Computed values

When CoFeB2 (space group I-4m2) is calculated with AM05 (remark: doubtful: it includes the strain energy of another functional's geometry), the formation energy is -0.44 eV atom⁻¹.